Relaxed structures from a DFT study of the reaction Si-O-H* + SiH3(NiPr2) → Si-O-SiH3* + HNiPr2 (next cycle's ligand exchange; following O-H* + SiCl4 → O-SiCl3* + HCl and then O-SiCl3* + H2O → O-SiCl2(OH)* + HCl and then O-SiCl2(OH)* + H2O → O-SiCl(OH)2* + HCl and then O-SiCl(OH)2* + H2O → O-Si(OH)3* + HCl; the grafted Si is bonded to one O of the surface) on α-cristobalite SiO2(101) with 4.9 single silanols per nm²

They can include metastable forms, forms that only their symmetry keeps from distorting, and reference structures, such as a clean host or a free molecule. Many lattices were held, and may come from another functional. Learned potentials proposed many of the starting structures, and made any amorphous part.

A slab (6 C, 35 H, 1 N, 67 O and 34 Si atoms), relaxed in r2SCAN+rVV10 with the first 40 atoms held:
143
Lattice="12.8567 0 0 -2.0524 12.6918 0 0 0 27.5" pbc="T T F"
H 7.08 2.814 6
H 3.353 5.987 6
H -0.375 9.16 6
H 8.755 12.333 6
H 1.73 0.184 6.474
H 10.859 3.357 6.474
H 7.132 6.53 6.474
H 3.405 9.703 6.474
O 5.86 1.102 7.332
O 2.133 4.275 7.332
O 11.262 7.448 7.332
O 7.535 10.621 7.332
Si 6.589 2.542 7.355
Si 2.862 5.715 7.355
Si -0.866 8.888 7.355
Si 8.264 12.061 7.355
Si 2.254 0.294 7.843
O 9.266 0.518 7.774
Si 11.383 3.467 7.843
O 5.539 3.691 7.774
Si 7.656 6.64 7.843
O 1.812 6.864 7.774
Si 3.929 9.813 7.843
O 10.942 10.037 7.774
O 0 2.816 7.898
O 9.129 5.989 7.898
O 5.402 9.162 7.898
O 1.675 12.335 7.898
Si 5.232 0.017 8.345
O 2.383 1.84 8.29
Si 1.505 3.19 8.345
O 11.512 5.013 8.29
Si 10.634 6.363 8.345
O 7.785 8.186 8.29
Si 6.907 9.536 8.345
O 4.058 11.358 8.29
O 7.806 2.577 8.414
O 4.078 5.75 8.414
O 0.351 8.923 8.414
O 9.48 12.096 8.414
Si 9.107 1.721 8.847
Si 5.383 4.895 8.844
Si 10.774 11.236 8.847
O 10.411 2.674 8.867
O 6.681 5.854 8.864
Si 1.65 8.063 8.854
O 2.951 9.024 8.867
O -0.773 12.187 8.872
O 5.204 0.625 9.843
O 1.542 3.797 9.844
O 10.712 7.023 9.81
O 6.908 10.182 9.832
O 8.91 1.153 10.343
O 5.24 4.292 10.334
O 1.475 7.463 10.345
O 10.511 10.646 10.326
O 9.314 5.303 11.189
Si 10.054 6.741 11.245
Si 4.639 0.441 11.343
Si 0.938 3.562 11.32
O 5.472 8.567 11.297
Si 6.295 9.958 11.311
O 0.194 2.129 11.363
O 1.792 11.729 11.467
O -0.107 4.752 11.649
O 8.994 7.912 11.568
O 3.65 1.664 11.72
O 5.316 11.17 11.727
Si 9.494 1.347 11.84
Si 5.787 4.561 11.834
Si 11.09 10.776 11.828
Si 1.992 7.659 11.87
O -0.293 10.122 11.877
O 10.951 0.675 11.976
O 7.248 3.919 12.084
O 5.917 6.136 12.143
O 3.461 7.027 12.083
O 9.648 2.908 12.236
O 2.107 9.226 12.242
Si 8.797 4.276 12.336
O -1.603 12.324 12.267
O 5.874 0.515 12.376
Si 12.476 1.014 12.391
O 2.113 3.649 12.432
O 11.207 6.773 12.381
Si 4.995 7.447 12.369
O 7.501 9.925 12.396
Si 1.184 10.541 12.382
Si 8.794 9.018 12.735
Si 3.471 2.856 12.809
O 4.741 3.848 12.828
Si -0.335 5.909 12.76
O 0.949 6.887 12.844
O 10.092 9.986 12.832
Si 5.12 12.349 12.825
O 8.48 0.608 12.85
O 9.014 4.98 13.796
O -0.249 1.587 13.905
O 5.147 7.989 13.889
O 1.128 10.961 13.93
H 9.925 4.953 14.129
O 8.48 8.25 14.136
O -0.715 5.236 14.198
H 8.73 7.316 14.177
H 6.049 8.104 14.214
O 3.283 2.298 14.323
O 4.805 11.8 14.308
H 0.205 0.993 14.525
H -0.226 4.447 14.458
H 7.926 12.009 14.565
H 3.998 1.729 14.68
H 3.263 12.39 14.944
H 2.179 1.111 14.96
H 5.406 11.969 15.131
H 8.44 1.884 15.183
O 4.491 0.09 15.317
O 1.886 0.235 15.293
Si 1.075 11.874 15.267
H 10.478 0.656 15.606
H 9.317 11.833 15.649
C 8.315 12.261 15.557
H 6.804 9.878 15.651
H 4.216 10.342 16.136
H 8.412 9.804 16.369
H 1.136 9.973 16.414
Si 8.16 1.388 16.545
C 7.396 10.172 16.522
O 0.884 10.89 16.542
N 6.061 12.305 16.578
C 7.424 11.688 16.656
H 6.826 1.866 16.972
C 4.4 10.45 17.207
H 6.992 9.675 17.402
H 9.198 1.92 17.467
H 5.004 9.604 17.535
H 4.209 12.529 17.461
C 5.025 11.805 17.553
H 7.873 11.948 17.627
H 3.438 10.387 17.723
C 5.511 11.834 18.997
H 6.306 11.104 19.17
H 7.94 0.131 19.279
H 4.683 11.586 19.666

A slab (6 C, 35 H, 1 N, 67 O and 34 Si atoms), relaxed in r2SCAN+rVV10 with the first 40 atoms held:
143
Lattice="12.8567 0 0 -2.0524 12.6918 0 0 0 27.5" pbc="T T F"
H 7.08 2.814 6
H 3.353 5.987 6
H -0.375 9.16 6
H 8.755 12.333 6
H 1.73 0.184 6.474
H 10.859 3.357 6.474
H 7.132 6.53 6.474
H 3.405 9.703 6.474
O 5.86 1.102 7.332
O 2.133 4.275 7.332
O 11.262 7.448 7.332
O 7.535 10.621 7.332
Si 6.589 2.542 7.355
Si 2.862 5.715 7.355
Si -0.866 8.888 7.355
Si 8.264 12.061 7.355
Si 2.254 0.294 7.843
O 9.266 0.518 7.774
Si 11.383 3.467 7.843
O 5.539 3.691 7.774
Si 7.656 6.64 7.843
O 1.812 6.864 7.774
Si 3.929 9.813 7.843
O 10.942 10.037 7.774
O 0 2.816 7.898
O 9.129 5.989 7.898
O 5.402 9.162 7.898
O 1.675 12.335 7.898
Si 5.232 0.017 8.345
O 2.383 1.84 8.29
Si 1.505 3.19 8.345
O 11.512 5.013 8.29
Si 10.634 6.363 8.345
O 7.785 8.186 8.29
Si 6.907 9.536 8.345
O 4.058 11.358 8.29
O 7.806 2.577 8.414
O 4.078 5.75 8.414
O 0.351 8.923 8.414
O 9.48 12.096 8.414
Si 5.384 4.894 8.845
Si 10.774 11.236 8.845
Si 9.106 1.719 8.851
O 10.41 2.674 8.866
O 6.68 5.856 8.862
Si 1.651 8.064 8.856
O 2.951 9.024 8.865
O -0.774 12.188 8.871
O 5.177 0.645 9.822
O 10.693 7.031 9.811
O 6.919 10.2 9.82
O 1.552 3.785 9.852
O 5.25 4.292 10.334
O 10.515 10.637 10.319
O 8.92 1.149 10.353
O 1.487 7.473 10.352
O 9.336 5.311 11.217
Si 4.659 0.504 11.339
Si 0.968 3.578 11.342
Si 10.064 6.754 11.263
O 5.499 8.605 11.31
Si 6.314 9.999 11.302
O 0.208 2.156 11.418
O -0.068 4.783 11.649
O 9.006 7.916 11.628
O 1.865 11.777 11.565
O 3.656 1.716 11.702
O 5.335 11.216 11.695
Si 9.517 1.339 11.847
Si 5.801 4.579 11.831
O -0.244 10.147 11.816
Si -1.725 10.785 11.805
Si 2.018 7.686 11.871
O 10.978 0.68 11.975
O 7.259 3.932 12.088
O 5.941 6.16 12.111
O 3.488 7.052 12.081
O 9.656 2.902 12.239
O 2.14 9.252 12.239
O -1.56 12.335 12.224
O 5.964 0.674 12.269
Si 8.81 4.273 12.349
Si 12.501 1.006 12.409
O 11.237 6.795 12.379
Si 5.023 7.468 12.363
O 7.536 9.987 12.369
Si 1.208 10.561 12.408
O 2.133 3.671 12.467
Si 8.815 9.075 12.744
Si 3.499 2.874 12.832
O 4.751 3.894 12.837
Si -0.302 5.937 12.759
O 10.142 10.003 12.827
Si 5.11 12.406 12.774
O 8.524 0.59 12.882
O 0.978 6.919 12.854
O 9.029 4.947 13.823
O 5.189 7.992 13.891
O -0.239 1.489 13.955
O 1.054 10.915 13.963
H 9.947 4.945 14.134
O -0.683 5.265 14.2
H 6.095 8.161 14.184
O 8.45 8.393 14.183
O 4.669 11.862 14.225
O 3.377 2.263 14.326
H 8.765 7.491 14.318
H 0.317 0.913 14.511
H -0.161 4.505 14.479
H 3.708 12.208 14.528
H 4.039 1.559 14.596
H 2.234 1.109 15.037
O 4.621 0.078 15.17
H 8.657 1.212 15.171
Si 1.22 11.908 15.249
O 1.959 0.212 15.319
H 7.146 11.334 15.615
H 4.561 10.012 15.777
H 4.935 12.266 15.822
H 5.931 2.177 16.06
C 8.862 1.376 16.232
H 9.928 1.593 16.331
H 0.768 10.097 16.468
H 8.317 2.26 16.566
O 1.217 10.938 16.572
C 7.385 11.672 16.628
H 8.418 12.026 16.624
N 5.009 12.485 16.845
C 4.738 9.939 16.851
C 8.533 0.13 17.046
H 5.751 9.572 17.017
Si 5.96 1.244 17.193
H 4.045 9.191 17.245
H 7.329 10.82 17.303
H 3.363 11.392 17.495
C 4.444 11.25 17.566
H 4.671 0.787 17.729
H 8.656 0.344 18.112
H 6.7 1.89 18.312
C 4.846 11.245 19.028
H 5.912 11.046 19.161
H 4.295 10.451 19.537
H 4.603 12.188 19.528

A slab (6 C, 35 H, 1 N, 67 O and 34 Si atoms), relaxed in r2SCAN+rVV10 with the first 40 atoms held:
143
Lattice="12.8567 0 0 -2.0524 12.6918 0 0 0 27.5" pbc="T T F"
H 7.08 2.814 6
H 3.353 5.987 6
H -0.375 9.16 6
H 8.755 12.333 6
H 1.73 0.184 6.474
H 10.859 3.357 6.474
H 7.132 6.53 6.474
H 3.405 9.703 6.474
O 5.86 1.102 7.332
O 2.133 4.275 7.332
O 11.262 7.448 7.332
O 7.535 10.621 7.332
Si 6.589 2.542 7.355
Si 2.862 5.715 7.355
Si -0.866 8.888 7.355
Si 8.264 12.061 7.355
Si 2.254 0.294 7.843
O 9.266 0.518 7.774
Si 11.383 3.467 7.843
O 5.539 3.691 7.774
Si 7.656 6.64 7.843
O 1.812 6.864 7.774
Si 3.929 9.813 7.843
O 10.942 10.037 7.774
O 0 2.816 7.898
O 9.129 5.989 7.898
O 5.402 9.162 7.898
O 1.675 12.335 7.898
Si 5.232 0.017 8.345
O 2.383 1.84 8.29
Si 1.505 3.19 8.345
O 11.512 5.013 8.29
Si 10.634 6.363 8.345
O 7.785 8.186 8.29
Si 6.907 9.536 8.345
O 4.058 11.358 8.29
O 7.806 2.577 8.414
O 4.078 5.75 8.414
O 0.351 8.923 8.414
O 9.48 12.096 8.414
Si 5.383 4.895 8.843
Si 10.775 11.236 8.848
Si 9.107 1.719 8.853
O 10.41 2.674 8.868
O 6.681 5.854 8.865
Si 1.651 8.064 8.854
O 2.952 9.024 8.866
O -0.775 12.19 8.87
O 5.203 0.66 9.827
O 1.532 3.794 9.844
O 10.688 7.024 9.815
O 6.926 10.186 9.824
O 5.232 4.296 10.334
O 1.477 7.465 10.345
O 10.531 10.638 10.327
O 8.918 1.151 10.355
O 9.306 5.313 11.216
Si 4.611 0.46 11.313
Si 0.912 3.576 11.316
Si 10.042 6.754 11.26
O 5.473 8.585 11.295
Si 6.294 9.977 11.292
O 0.14 2.158 11.374
O 1.782 11.735 11.38
O -0.11 4.786 11.638
O 8.986 7.923 11.608
O 5.315 11.206 11.649
O 3.61 1.672 11.706
Si 5.775 4.573 11.834
Si 11.097 10.794 11.833
Si 9.471 1.343 11.867
Si 1.993 7.681 11.868
O -0.287 10.146 11.927
O 10.929 0.681 12.041
O 7.231 3.929 12.093
O 5.902 6.147 12.141
O 3.46 7.047 12.093
O 2.115 9.251 12.217
O -1.604 12.349 12.239
O 9.62 2.906 12.254
O 5.84 0.539 12.356
Si 12.465 1.028 12.41
O 2.089 3.648 12.429
Si 8.78 4.281 12.354
O 11.203 6.794 12.388
Si 4.994 7.468 12.371
O 7.491 9.963 12.383
Si 1.21 10.579 12.363
Si 8.781 9.06 12.746
Si 3.453 2.866 12.794
O 4.725 3.853 12.825
Si -0.334 5.935 12.759
O 0.947 6.916 12.844
O 10.086 10.017 12.835
Si 5.077 12.347 12.773
O 8.438 0.604 12.869
O 8.991 4.97 13.82
O -0.204 1.574 13.927
O 5.158 8.013 13.887
O 1.258 11.087 13.875
H 9.901 4.947 14.154
O -0.702 5.252 14.195
H 6.058 8.202 14.185
O 8.434 8.348 14.171
O 4.76 11.7 14.222
O 3.279 2.304 14.314
H 8.708 7.428 14.271
H 0.315 0.998 14.513
H -0.19 4.482 14.463
H 3.847 11.894 14.563
H 4.075 2.251 14.873
H 2.341 1.047 14.96
O 2.006 0.197 15.325
Si 1.15 11.772 15.341
H 8.354 1.126 15.47
O 2.614 12.383 15.652
H 5.174 1.957 16.13
H 4.681 9.72 16.081
H 4.867 11.982 16.058
H 7.274 11.57 16.335
C 8.271 1.447 16.513
H -0.092 10.316 16.514
O 0.808 10.643 16.461
H 7.466 2.178 16.598
H 9.205 1.945 16.784
Si 5.204 0.748 17.031
N 4.714 12.276 17.029
C 4.868 9.75 17.158
H 5.939 9.641 17.33
C 7.197 12.003 17.338
C 8.053 0.25 17.431
H 8.109 12.576 17.521
H 4.366 8.885 17.599
H 3.207 10.96 17.62
H 3.975 0.402 17.804
C 4.289 11.013 17.78
H 7.165 11.192 18.064
H 5.877 1.503 18.175
H 7.915 0.601 18.457
C 4.528 11.141 19.274
H 5.589 11.121 19.531
H 4.089 12.06 19.67
H 4.05 10.297 19.775

A slab (6 C, 35 H, 1 N, 67 O and 34 Si atoms), relaxed in r2SCAN+rVV10 with the first 40 atoms held:
143
Lattice="12.8567 0 0 -2.0524 12.6918 0 0 0 27.5" pbc="T T F"
H 7.08 2.814 6
H 3.353 5.987 6
H -0.375 9.16 6
H 8.755 12.333 6
H 1.73 0.184 6.474
H 10.859 3.357 6.474
H 7.132 6.53 6.474
H 3.405 9.703 6.474
O 5.86 1.102 7.332
O 2.133 4.275 7.332
O 11.262 7.448 7.332
O 7.535 10.621 7.332
Si 6.589 2.542 7.355
Si 2.862 5.715 7.355
Si -0.866 8.888 7.355
Si 8.264 12.061 7.355
Si 2.254 0.294 7.843
O 9.266 0.518 7.774
Si 11.383 3.467 7.843
O 5.539 3.691 7.774
Si 7.656 6.64 7.843
O 1.812 6.864 7.774
Si 3.929 9.813 7.843
O 10.942 10.037 7.774
O 0 2.816 7.898
O 9.129 5.989 7.898
O 5.402 9.162 7.898
O 1.675 12.335 7.898
Si 5.232 0.017 8.345
O 2.383 1.84 8.29
Si 1.505 3.19 8.345
O 11.512 5.013 8.29
Si 10.634 6.363 8.345
O 7.785 8.186 8.29
Si 6.907 9.536 8.345
O 4.058 11.358 8.29
O 7.806 2.577 8.414
O 4.078 5.75 8.414
O 0.351 8.923 8.414
O 9.48 12.096 8.414
Si 5.384 4.896 8.848
Si 1.653 8.066 8.85
Si 10.773 11.234 8.845
Si 9.105 1.719 8.851
O 10.41 2.671 8.867
O 6.681 5.855 8.864
O 2.951 9.028 8.865
O -0.774 12.186 8.87
O 5.229 0.618 9.847
O 10.684 7.03 9.807
O 6.94 10.202 9.815
O 1.496 3.793 9.854
O 8.893 1.144 10.346
O 5.241 4.319 10.349
O 1.5 7.464 10.34
O 10.512 10.616 10.311
O 9.335 5.274 11.194
O 5.497 8.531 11.207
Si 4.64 0.434 11.337
Si 10.05 6.726 11.251
Si 6.304 9.932 11.266
O 0.172 2.133 11.395
Si 0.913 3.57 11.35
O 1.769 11.736 11.437
O 8.968 7.876 11.601
O 3.672 1.673 11.695
O -0.118 4.752 11.739
O 5.29 11.124 11.66
Si 9.475 1.313 11.849
Si 11.086 10.754 11.813
Si 5.791 4.567 11.854
Si 2.002 7.683 11.863
O -0.295 10.102 11.878
O 10.935 0.643 11.96
O 7.251 3.929 12.093
O 3.476 7.065 12.114
O 5.913 6.138 12.203
O 2.127 9.253 12.223
O -1.603 12.306 12.222
O 9.621 2.868 12.259
Si 5.019 7.474 12.342
O 5.862 0.476 12.401
Si 12.46 0.985 12.387
O 2.128 3.642 12.425
Si 8.809 4.26 12.35
O 11.212 6.786 12.362
O 7.48 9.915 12.376
Si 1.178 10.55 12.368
Si 8.775 9.013 12.737
O 8.456 0.547 12.849
Si 3.477 2.846 12.799
O 4.745 3.843 12.843
Si -0.336 5.946 12.826
O 0.956 6.922 12.823
O 10.081 9.969 12.815
Si 5.108 12.283 12.772
O 9.035 4.965 13.804
O 5.235 8.149 13.814
O 12.588 1.492 13.916
O 1.139 10.995 13.906
H 6.149 8.131 14.141
H 9.939 4.943 14.155
O 8.401 8.311 14.16
O 4.795 11.623 14.238
O 3.292 2.243 14.299
O -0.699 5.397 14.292
H 8.768 7.432 14.319
H 4.97 10.68 14.34
H 0.153 0.875 14.532
H 4.012 1.684 14.659
H 2.078 5.361 14.672
H 2.154 1.064 14.991
H 2.881 7.642 14.953
H -0.095 5.37 15.098
H 3.277 12.34 15.097
H 1.142 7.646 15.278
Si 1.084 11.831 15.283
O 4.492 0.056 15.391
O 1.893 0.194 15.36
H 11.935 3.375 15.627
H 4.309 5.789 15.606
C 2.105 7.278 15.632
H 1.54 3.346 15.737
C 2.168 5.756 15.696
H 3.676 4.245 16.171
C 3.534 5.325 16.224
N 0.992 5.214 16.449
O 0.933 10.705 16.44
C -0.421 3.156 16.569
C 0.994 3.725 16.611
H 2.307 7.725 16.611
H 12.481 2.069 16.675
H 3.682 5.658 17.257
H -0.273 7.393 17.306
H 0.751 11.009 17.331
H 11.834 3.539 17.397
Si 0.401 6.171 17.796
H 1.777 2.143 17.852
C 1.693 3.234 17.881
H 2.692 3.649 18.004
H -0.582 5.356 18.54
H 1.468 6.579 18.749
H 1.103 3.491 18.767

A slab (6 C, 35 H, 1 N, 67 O and 34 Si atoms), relaxed in r2SCAN+rVV10 with the first 40 atoms held:
143
Lattice="12.8567 0 0 -2.0524 12.6918 0 0 0 27.5" pbc="T T F"
H 7.08 2.814 6
H 3.353 5.987 6
H -0.375 9.16 6
H 8.755 12.333 6
H 1.73 0.184 6.474
H 10.859 3.357 6.474
H 7.132 6.53 6.474
H 3.405 9.703 6.474
O 5.86 1.102 7.332
O 2.133 4.275 7.332
O 11.262 7.448 7.332
O 7.535 10.621 7.332
Si 6.589 2.542 7.355
Si 2.862 5.715 7.355
Si -0.866 8.888 7.355
Si 8.264 12.061 7.355
Si 2.254 0.294 7.843
O 9.266 0.518 7.774
Si 11.383 3.467 7.843
O 5.539 3.691 7.774
Si 7.656 6.64 7.843
O 1.812 6.864 7.774
Si 3.929 9.813 7.843
O 10.942 10.037 7.774
O 0 2.816 7.898
O 9.129 5.989 7.898
O 5.402 9.162 7.898
O 1.675 12.335 7.898
Si 5.232 0.017 8.345
O 2.383 1.84 8.29
Si 1.505 3.19 8.345
O 11.512 5.013 8.29
Si 10.634 6.363 8.345
O 7.785 8.186 8.29
Si 6.907 9.536 8.345
O 4.058 11.358 8.29
O 7.806 2.577 8.414
O 4.078 5.75 8.414
O 0.351 8.923 8.414
O 9.48 12.096 8.414
Si 9.107 1.721 8.847
Si 5.383 4.894 8.842
Si 10.773 11.236 8.847
O 10.411 2.674 8.866
O 6.68 5.855 8.862
Si 1.651 8.064 8.854
O 2.951 9.024 8.866
O -0.774 12.187 8.871
O 5.21 0.621 9.846
O 1.544 3.796 9.843
O 10.704 7.032 9.808
O 6.906 10.196 9.825
O 8.918 1.15 10.345
O 5.24 4.283 10.327
O 1.48 7.463 10.345
O 10.509 10.638 10.322
O 9.323 5.302 11.18
Si 10.06 6.74 11.248
Si 4.646 0.437 11.347
Si 0.944 3.558 11.32
O 5.477 8.578 11.283
Si 6.299 9.968 11.304
O 0.202 2.123 11.361
O 1.797 11.726 11.467
O 8.995 7.897 11.602
O 3.659 1.664 11.721
O -0.102 4.746 11.651
O 5.331 11.183 11.736
Si 9.504 1.354 11.839
Si 5.795 4.561 11.822
Si 11.099 10.767 11.82
Si 2.003 7.659 11.868
O -0.285 10.113 11.854
O 10.958 0.676 11.986
O 7.256 3.915 12.069
O 5.929 6.138 12.112
O 3.475 7.03 12.073
O 9.663 2.915 12.227
O 2.115 9.226 12.239
Si 8.804 4.278 12.327
O -1.593 12.316 12.252
O 5.875 0.508 12.389
Si 12.489 1.006 12.388
O 2.122 3.645 12.431
O 11.221 6.771 12.374
Si 5.01 7.449 12.351
O 7.513 9.933 12.376
Si 1.185 10.536 12.378
Si 8.796 9.027 12.744
Si 3.483 2.858 12.807
O 4.749 3.855 12.822
Si -0.324 5.907 12.759
O 0.965 6.877 12.838
O 10.105 9.978 12.83
Si 5.132 12.36 12.835
O 8.483 0.633 12.858
O 9.013 4.979 13.788
O -0.216 1.56 13.908
O 5.181 7.985 13.87
O 1.105 10.964 13.921
H 9.92 4.947 14.131
O -0.711 5.241 14.198
H 6.086 8.118 14.182
O 8.445 8.302 14.164
O 3.305 2.302 14.324
H 8.728 7.383 14.254
O 4.83 11.825 14.327
H 7.921 11.812 14.312
H 0.302 0.979 14.492
H -0.187 4.491 14.497
H 4.024 1.73 14.673
H 2.217 1.126 14.97
H 3.285 12.389 14.969
H 5.491 11.852 15.109
H 9.171 1.403 15.16
H 9.431 11.952 15.219
O 4.497 0.088 15.303
O 1.905 0.25 15.291
C 8.39 11.62 15.281
Si 1.086 11.868 15.253
H 8.411 10.543 15.451
H 4.757 9.771 15.708
H 10.803 1.481 15.821
C 9.774 1.192 16.047
C 7.682 12.397 16.386
H 6.924 1.489 16.525
O 0.935 10.811 16.473
H 7.028 9.98 16.638
N 6.273 11.922 16.593
C 4.918 9.816 16.785
H 9.427 1.826 16.867
C 6.221 10.522 17.141
H 4.952 8.79 17.16
H 4.052 10.303 17.241
H 0.782 11.177 17.346
H 8.235 12.246 17.327
Si 7.296 0.394 17.443
H 4.02 12.389 17.886
H 7.971 0.967 18.638
C 6.486 10.466 18.644
H 7.405 10.99 18.92
H 6.584 9.427 18.968
H 5.657 10.906 19.208

A slab (6 C, 35 H, 1 N, 67 O and 34 Si atoms), relaxed in r2SCAN+rVV10 with the first 40 atoms held:
143
Lattice="12.8567 0 0 -2.0524 12.6918 0 0 0 27.5" pbc="T T F"
H 7.08 2.814 6
H 3.353 5.987 6
H -0.375 9.16 6
H 8.755 12.333 6
H 1.73 0.184 6.474
H 10.859 3.357 6.474
H 7.132 6.53 6.474
H 3.405 9.703 6.474
O 5.86 1.102 7.332
O 2.133 4.275 7.332
O 11.262 7.448 7.332
O 7.535 10.621 7.332
Si 6.589 2.542 7.355
Si 2.862 5.715 7.355
Si -0.866 8.888 7.355
Si 8.264 12.061 7.355
Si 2.254 0.294 7.843
O 9.266 0.518 7.774
Si 11.383 3.467 7.843
O 5.539 3.691 7.774
Si 7.656 6.64 7.843
O 1.812 6.864 7.774
Si 3.929 9.813 7.843
O 10.942 10.037 7.774
O 0 2.816 7.898
O 9.129 5.989 7.898
O 5.402 9.162 7.898
O 1.675 12.335 7.898
Si 5.232 0.017 8.345
O 2.383 1.84 8.29
Si 1.505 3.19 8.345
O 11.512 5.013 8.29
Si 10.634 6.363 8.345
O 7.785 8.186 8.29
Si 6.907 9.536 8.345
O 4.058 11.358 8.29
O 7.806 2.577 8.414
O 4.078 5.75 8.414
O 0.351 8.923 8.414
O 9.48 12.096 8.414
Si 9.111 1.723 8.847
Si 10.774 11.238 8.846
O 10.41 2.68 8.864
Si 5.378 4.892 8.856
O 6.68 5.849 8.865
Si 1.646 8.064 8.851
O 2.954 9.016 8.87
O -0.771 12.184 8.869
O 1.565 3.838 9.819
O 10.691 7.018 9.815
O 6.901 10.154 9.842
O 5.249 0.598 9.854
O 8.959 1.15 10.346
O 1.411 7.483 10.341
O 10.503 10.665 10.328
O 5.201 4.319 10.358
O 0.241 2.052 11.192
O 9.241 5.306 11.161
Si 10.029 6.717 11.247
Si 4.665 0.35 11.34
Si 0.939 3.513 11.264
O 5.511 8.496 11.33
Si 6.309 9.908 11.324
O 1.857 11.608 11.391
O -0.148 4.653 11.624
O 8.995 7.894 11.615
O 3.632 1.541 11.692
O 5.321 11.114 11.742
Si 11.087 10.789 11.828
Si 9.502 1.38 11.855
Si 5.71 4.501 11.888
Si 1.927 7.605 11.867
O -0.3 10.124 11.855
O 3.41 6.987 11.993
O 10.97 0.748 12.074
O 7.194 3.897 12.089
O 9.62 2.945 12.234
Si 12.527 1.053 12.341
Si 8.737 4.292 12.326
O 5.808 6.063 12.3
O 2.045 9.147 12.35
O -1.601 12.333 12.281
O 5.86 0.409 12.428
O 2.098 3.561 12.388
O 11.191 6.691 12.373
Si 4.917 7.409 12.377
O 7.51 9.904 12.406
Si 1.175 10.514 12.371
Si -0.37 5.799 12.748
O 8.466 0.635 12.828
Si 3.41 2.704 12.803
O 4.694 3.69 12.847
O 0.92 6.774 12.826
Si 8.808 9.015 12.768
O 10.099 9.988 12.823
Si 5.168 12.307 12.834
O -0.107 1.773 13.792
O 8.946 5.017 13.775
O 4.89 8.035 13.883
O 1.09 11.073 13.878
H 0.806 1.765 14.121
H 9.842 4.959 14.138
O 3.04 2.073 14.249
O -0.733 5.091 14.171
O 8.522 8.305 14.201
H -0.423 4.184 14.289
H 8.723 7.362 14.266
H 5.736 8.213 14.311
O 5.085 11.806 14.364
H 4.526 11.038 14.619
H 3.619 1.395 14.657
H 3.185 9.295 14.824
H 5.505 0.066 15.152
O 3.21 10.172 15.224
H -1.359 11.089 15.185
Si 1.902 11.164 15.289
H 10.139 12.227 15.32
H 9.859 10.489 15.431
O 2.514 12.688 15.393
C 10.554 11.288 15.699
H 1.315 0.618 15.927
O 0.972 10.798 16.523
H 11.926 1.359 16.593
H 0.174 2.725 16.717
H 2.568 2.445 16.915
H 0.254 11.373 16.942
C 1.156 0.827 16.995
C -0.062 1.739 17.13
C 10.721 11.293 17.21
H 3.289 0.923 17.45
C 2.396 1.548 17.512
H 11.063 10.29 17.495
H 8.688 10.726 17.639
H 8.925 12.474 17.623
N -1.029 12.198 17.661
C 9.382 11.526 17.91
H 12.528 1.872 18.183
H 2.263 1.868 18.552
H 9.487 11.515 18.999
Si -0.637 12.063 19.366
H 0.812 12.253 19.586
H -1.02 10.689 19.757
H 0.684 0.338 20.228
